- an O vacancy near the interface of orthorhombic Hf0.5Zr0.5O2(100) on amorphous SiO2, 3.0 Å into the orthorhombic Hf0.5Zr0.5O2 from interface 1: r2SCAN (remark: one site in one model; shallow levels aren't counted; a nearby site is lower; a lower state of another sort isn't counted) equilibrium defect charge state for EF at the orthorhombic Hf0.5Zr0.5O2 VBM 2 e, equilibrium defect charge state for EF at the orthorhombic Hf0.5Zr0.5O2 CBM -2 e